bare Ru(0001), reaction Hf(OtBu)4 → Hf(OtBu)3* + OtBu* (Hf(OtBu)4 = tetrakis(tert-butoxo)hafnium) at a full inhibitor layer of butanethiol (bound by BuSH → C4H9S* + ½ H2; 5.7 per nm²), 1.57 nm² cell, gas at 10 Pa by transition-state theory on rev-vdW-DF2//r2SCAN+rVV10 (remark: not checked against measurements; a surface atom is drawn up, over an unknown barrier; from a constrained structure, not a true saddle; with estimated vibrations) -> log10 of the first-order rate constant for reaction of the adsorbed species, in s⁻¹, at 250 °C -81.5
model native oxide of Mo: a-MoO3, 4.1 OH nm⁻², reaction [C4H9O3P]H* + HfCl4 → [C4H9O3P]HfCl3* + HCl at a full inhibitor layer of butylphosphonic acid (bound by BuPO3H2 + OH* → PC4H10O3* + H2O; 3.4 per nm²), 1.46 nm² surface unit cell by HSE06-D3(BJ)//r2SCAN+rVV10 (remark: not checked against measurements; a structure isn't fully relaxed; from a constrained structure, not a true saddle; one patch of a glass that a learned potential made) -> reaction barrier from the adsorbed state 0.36 eV
reaction MoH(Cp)* → Mo(Cp)* + H* on Si-terminated Mo3Si(110) by r2SCAN+rVV10//rev-vdW-DF2 (remark: the same calculation in rev-vdW-DF2 missed its lab check) -> transition-state energy relative to the adsorbed reactant 0.43 eV
interstitial O in non-crystalline In-Zn oxide of metal ratio In:Zn = 1:1, where the defect of charge 0 is a peroxide species, first O coordinated to Zn at 1.96 Å and In at 2.13 Å, second to Zn at 1.92 Å and In at 2.35 Å, E_F at the bottom of the conduction band, with respect to 1/2 O2 by HSE (remark: a learned potential made the glass; not checked against measurements, and a related check on crystals missed; a single hole may be bound too weakly; one site in one model; a lower form of another sort isn't counted) -> E_f (q = -1) 0.50 eV
scission of AlCl2I* into AlCl2* and I* on γ-TiAl(110) terminated by Al by r2SCAN+rVV10//rev-vdW-DF2 (remark: this method puts whole depositions too far uphill; the slab's lower magnetic state isn't used) -> ΔE_r (each adsorbed species calculated separately) 0.06 eV
reaction chd* → cyclo[CH2CHCHCHCHCH]* + H* on Si-terminated C49-TiSi2(021) (axes a < c < b), chd: 1,3-cyclohexadiene by optB88-vdW//rev-vdW-DF2 (remark: the same calculation in rev-vdW-DF2 missed its lab check) -> transition-state energy relative to the adsorbed reactant 0.97 eV, E_TS − E(gas-phase reactant) -0.35 eV
the gas-phase reaction BiCl → Bi + Cl by ωB97M(2)//PBE0-D3(BJ) (remark: not checked against measurements; spin-orbit coupling is treated only roughly) -> bond dissociation energy at 298 K (as an enthalpy) 291.0 kJ/mol
dangling bond on a Si atom back-bonded to two Si atoms and one O atom near the HfO2/SiO2/Si(001) interface (model 2), 0.5 Å into the Si from interface 1, the upper (001) face of Si against SiO2, total charge 0, reaction: Si• + H2 → Si-H + H by HISS + transition-state theory with a kT/h prefactor (remark: one path at one site in one model; the released atom ends up bonded, not free; the same calculation in HSE06 missed its lab check) -> log10 of the zero-point-energy-corrected forward reaction frequency in Hz (s⁻¹) at 125 °C 0.9, log10 of the zero-point-energy-corrected forward reaction frequency in Hz (s⁻¹) at 400 °C 6.0, log10 k_−1 (k_−1 in s⁻¹, reverse step, ZPE-corrected) at 125 °C -12.0, log10 k_−1 (k_−1 in s⁻¹, reverse step, ZPE-corrected) at 400 °C -1.6
initially clean Pt(111) after adsorption of 3.7 Br atoms per nm², removal of one surface atom as PtBr2(g), surface unit cell of 0.80 nm² by r2SCAN+rVV10 (remark: not checked against measurements; an upper bound; r2SCAN+rVV10's magnetism here may be an artefact) -> minimum removal energy over the sites sampled, any ligands coming from the surface 5.87 eV
trigonal intermetallic Ni2In3 (P-3m1) by r²SCAN (remark: not checked against measurements) -> EPC constant λ 0.159, transport electron-phonon coupling constant λ_tr along a 0.174, transport electron-phonon coupling constant λ_tr along c 0.157, ω_log 14.5 meV
CaC2-type LaC2, at the r2SCAN equilibrium geometry by LAK -> average Fermi velocity 8.55 ×10⁵ m/s
orthorhombic intermetallic LaAuAl (Pnma), r2SCAN-optimized geometry with lattice parameters b < c < a by r2SCAN + Boltzmann transport with a constant relaxation time (remark: this method missed its lab check on Hall coefficients for a constant mean free path) -> 295 K ordinary Hall coeff. (low field, B along a, − for electrons, + for holes) 3.60 ×10⁻¹⁰ m³/C, ordinary low-field Hall coefficient R_H for B ∥ b at 295 K (negative for electrons) -3.19 ×10⁻¹⁰ m³/C, ordinary weak-field Hall coefficient at 295 K with the field along the c axis (negative for electron-like carriers) 2.07 ×10⁻¹⁰ m³/C, direction-averaged ordinary low-field Hall coefficient R_H at 295 K (negative for electrons) 0.826 ×10⁻¹⁰ m³/C
the reaction SiHCH3* → CH3* + SiH* on Si-terminated MnP-type RhSi(011) (axes b < a < c) by harmonic transition-state theory on rev-vdW-DF2 (remark: this method missed its lab check on barriers) -> base-10 logarithm of the forward reaction rate constant in s⁻¹ at 200 °C 3.3, base-10 logarithm of the forward reaction rate constant in s⁻¹ at 300 °C 4.9, base-10 logarithm of the forward reaction rate constant in s⁻¹ at 400 °C 6.1, log10 of the backward rate constant in site⁻¹ s⁻¹ at 300 °C and unit coverages 4.8
amorphous Si3N4 with 4.3 NH2 and 4.3 NH per nm², Co(CO)3(NO) adsorbed, 1.16 nm² cell by transition-state theory on r2SCAN+rVV10 (remark: not checked against measurements; one patch of a glass that a learned potential made; the reference surface relaxed to a lower form; the slab has a lower form) -> E_a(molecular desorption, 250 °C) in the Arrhenius rate law 0.43 eV, log10 of the desorption prefactor of the molecularly adsorbed species in s⁻¹ at 250 °C 16.8, log10 of the molecular desorption rate constant in s⁻¹ at 150 °C 11.7, log10 of the molecular desorption rate constant in s⁻¹ at 250 °C 12.7
amorphous In-Ga-Zn oxide (In:Ga:Zn = 4:1:1), O atom (bonded to 2 In and 2 Zn; 3.50 Å from the defect) at interstitial H (charge -1; as a hydroxyl; nearest metals In at 2.3 Å, Zn at 2.4 Å, In at 2.6 Å, In at 2.7 Å and In at 3.4 Å) by r²SCAN (remark: such values missed their lab check; a learned potential made the glass; it may ionize in a larger cell; metals trap two of the electrons, and in HSE06 such forms are almost never as stable as charge +1; includes a lasting rearrangement of the glass) -> ¹⁷O C_Q 1.31 MHz, EFG asymmetry parameter η 0.68
ZB InP, Ta at the In position, charge q = 0, 2S = 2, n_def = 1×10²⁰ cm⁻³ by PBEsol (partly with r2SCAN force constants) + T-matrix and Boltzmann transport (remark: the same calculation in r2SCAN missed its lab check; leaves out scattering by the defect's spin or reorientation; from a small supercell, whose images affect the defect strongly) -> ⟨τ_ph-def⁻¹⟩ at 0.5 THz (IFC perturbation only) 0.023 ns⁻¹, ⟨τ_ph-def⁻¹⟩ at 1 THz (IFC perturbation only) 0.71 ns⁻¹, ⟨τ_ph-def⁻¹⟩ at 1.5 THz (IFC perturbation only) 14 ns⁻¹, ⟨τ_ph-def⁻¹⟩ at 2 THz (IFC perturbation only) 41 ns⁻¹, ⟨τ_ph-def⁻¹⟩ at 3 THz (IFC perturbation only) 1.6 ns⁻¹